TiSi₂(111) [Fddd] with an Ag₃Sn(100) overlayer by r²SCAN+rVV10 → W_sep 1.28 J/m^2, minimum distance across the interface d_min 2.48 Å, contact potential difference Φ(Ag₃Sn) − Φ(TiSi₂) -0.0281 eV
P63mc MgTe(10-10) on P63/mmc WSe2(0001) by r²SCAN+rVV10 → W_sep 0.202 J/m^2, minimum distance across the interface d_min 3.54 Å, interface dipole (ID) 0.328 eV
MoSi₂(110) with a Ca(111) overlayer by r²SCAN+rVV10 → W_sep 2.11 J/m^2, minimum distance across the interface d_min 2.76 Å, contact potential difference Φ(Ca) − Φ(MoSi₂) -1.02 eV
BaMg₂Sb₂(0001) with a Cu₂HgSiSe₄(110) overlayer by r²SCAN+rVV10 → W_sep 0.615 J/m^2, minimum distance across the interface d_min 2.55 Å, interface dipole (ID) 0.729 eV
Zr₃GeO₈(001) with an AlB₂(0001) overlayer by r²SCAN+rVV10 (remark: this method failed a lab check: work of separation) → W_sep 1.28 J/m^2
I41/amd Sn(100) on Fd-3m ScNi2(100), fit 3 by r²SCAN+rVV10 → W_sep 2.76 J/m^2, minimum distance across the interface d_min 2.41 Å, contact potential difference Φ(Sn) − Φ(ScNi₂) -0.242 eV
P6/mmm YCo5(0001) on F-43m NiMnSb(111) by r²SCAN+rVV10 → W_sep 3.99 J/m^2, minimum distance across the interface d_min 2.35 Å, contact potential difference Φ(YCo₅) − Φ(NiMnSb) 0.868 eV
Fm-3m Au(100) on I4/mmm Ca4Sb2O(001) by r²SCAN+rVV10 (remark: this method failed a lab check: work of separation) → W_sep 1.50 J/m^2
HfRu(110) with a FeCo(110) overlayer by r²SCAN+rVV10 → W_sep 4.50 J/m^2, minimum distance across the interface d_min 2.57 Å, contact potential difference Φ(FeCo) − Φ(HfRu) 0.574 eV
PdTe₂(0001) with a Pt(111) overlayer by r²SCAN+rVV10 → W_sep 2.14 J/m^2, minimum distance across the interface d_min 2.53 Å, contact potential difference Φ(Pt) − Φ(PdTe₂) 0.913 eV
Pm-3m SrHg(111) on C2/c Nb2O5(100) by r²SCAN+rVV10 (remark: this method failed a lab check: work of separation) → W_sep 1.35 J/m^2
cubic C(100) with a KF(100) overlayer, lattice match 3 by r²SCAN+rVV10 → W_sep 0.272 J/m^2, minimum distance across the interface d_min 3.13 Å, interface dipole (ID) -0.471 eV
Ag(100) with a NiSb₂(101) overlayer by r²SCAN+rVV10 → W_sep 1.53 J/m^2, minimum distance across the interface d_min 2.75 Å, contact potential difference Φ(NiSb₂) − Φ(Ag) 0.320 eV
HgCdTe₂(001) [zincblende (100)] with an Ag(100) overlayer by r²SCAN+rVV10 (remark: this method failed a lab check: work of separation) → W_sep 0.843 J/m^2
In(101) with a Pt(111) overlayer, lattice match 3 by r²SCAN+rVV10 → W_sep 3.20 J/m^2, minimum distance across the interface d_min 2.60 Å, contact potential difference Φ(Pt) − Φ(In) 1.77 eV
ZrO₂(101) (tetragonal zirconia structure)–Mo(110) interface by r²SCAN+rVV10 (remark: this method failed a lab check: a work of adhesion's change between two substrates) → W_sep 1.84 J/m^2, work of adhesion (lesser of the work of separation and twice the metal surface energy) 1.84 J/m^2, contact angle θ 117 degrees
LaP(100) with a Zr₅Te₆(101̄1) overlayer by r²SCAN+rVV10 (remark: this method failed a lab check: work of separation) → W_sep 0.603 J/m^2
hexagonal MoTe₂(0001) with a 4H SiC(0001)A overlayer by r²SCAN+rVV10 → W_sep 0.680 J/m^2, minimum distance across the interface d_min 2.12 Å, interface dipole (ID) 0.647 eV
hexagonal CdS(101̄0) with a MgF₂(110) overlayer by r²SCAN+rVV10 → W_sep 0.793 J/m^2, minimum distance across the interface d_min 2.29 Å, interface dipole (ID) 0.268 eV
W(110) on TiC(001) (rock salt structure) by r²SCAN+rVV10 → W_sep 4.04 J/m^2, work of adhesion (lesser of the work of separation and twice the metal surface energy) 4.04 J/m^2, contact angle θ 88.1 degrees, interfacial separation 1.52 Å
Fm-3m CdF2(110) on I-42d CuGaSe2(110) by r²SCAN+rVV10 → W_sep 1.08 J/m^2, minimum distance across the interface d_min 1.86 Å, interface dipole (ID) -0.764 eV
LuRh₂(111) with a PtSn₂(111) overlayer by r²SCAN+rVV10 → W_sep 2.42 J/m^2, minimum distance across the interface d_min 2.54 Å, contact potential difference Φ(PtSn₂) − Φ(LuRh₂) 0.487 eV
RbBr(110) with a Mg₂Sn(110) overlayer by r²SCAN+rVV10 → W_sep 0.503 J/m^2, minimum distance across the interface d_min 2.94 Å, interface dipole (ID) 2.05 eV
CuAlSe₂(110) with a WB₂(0001) overlayer by r²SCAN+rVV10 (remark: this method failed a lab check: work of separation) → W_sep 2.43 J/m^2